Calculated properties

* Pt5S2Se3Te5 (P3m1), P substituting for Te (site 4 of 5), 1 in 15: r2SCAN+D3(BJ)-ATM substitution energy 0.30 eV
* CoIn (P6/mmm), substitutional zinc on the indium site (Zn_In) (site 2 of 2), 1 of 18 replaced: DFT-r2SCAN (remark: doubtful) substitution energy 0.16 eV
* Hf6O (C2/m), substitutional nitrogen on the oxygen site (N_O), 1 of 4 replaced: DFT-PBEsol substitution energy 1.72 eV
* Y2BiO2 (I4/mmm), substitutional hafnium on the yttrium site (Hf_Y), 1 of 10 replaced: PET-OMat-S (machine-learned potential) substitution energy 0.94 eV
* Ba2Ti13O22 (Cmce), substitutional fluorine on the oxygen site (F_O) (site 5 of 7), 1 of 44 replaced: DFT (LDA) (remark: doubtful: it includes the strain energy of another functional's geometry) substitution energy 0.90 eV
* LaAu3Ge (P1), Sb substituting for Ge, 1 in 7: DFT-PBEsol substitution energy 0.20 eV
* TiIrCo4 (F-43m), substitutional rhodium on the cobalt site (Rh_Co), 1 of 16 replaced: rMS-RPBEl (remark: doubtful: it includes the strain energy of another functional's geometry) substitution energy 0.36 eV
* GeSb2Se2Te2 (Cm), Bi substituting for Te (next to 3 Ge and 3 Sb), 1 in 12: rVV10 substitution energy 0.69 eV
* Bi2SbSe3 (P-3m1), substitutional tin on the bismuth site (Sn_Bi) (site 2 of 2), 1 of 12 replaced: PET-OMAD-S+D3(BJ) (machine-learned potential) substitution energy -0.25 eV
* Y6SbP2Se3 (P-1), substitutional bromine on the phosphorus site (Br_P), 1 of 6 replaced: MACE-MPA-0 (machine-learned potential) substitution energy 1.32 eV
* Be17Zr2 (R-3m), substitutional titanium on the zirconium site (Ti_Zr), 1 of 4 replaced: vdW-DF3-opt1 (remark: doubtful: it includes the strain energy of another functional's geometry) substitution energy 0.54 eV
* V3Ir5 (Amm2), Pd substituting for Ir (site 2 of 3), 1 in 20: PET-OMAD-S (machine-learned potential) substitution energy 0.50 eV
* InGa4As2Sb3 (I-4m2), Sn substituting for Sb (next to 4 Ga), 1 in 15: PET-OMat-S (machine-learned potential) substitution energy 0.56 eV
* Pd3NiGe4 (Pm), substitutional arsenic on the germanium site (As_Ge) (next to 2 Ge, 2 Ni and 4 Pd), 1 of 16 replaced: rev-vdW-DF2 (remark: doubtful: it includes the strain energy of another functional's geometry) substitution energy 0.29 eV
* Ba2YOsO6 (Fm-3m), substitutional hafnium on the yttrium site (Hf_Y), 1 of 4 replaced: PET-OMat-S (machine-learned potential) (remark: not the ground state) substitution energy -0.34 eV
* CoAu3Al6 (P3m1), substitutional cadmium on the gold site (Cd_Au) (next to 7 Al), 1 of 12 replaced: DFT-PBEsol substitution energy 1.99 eV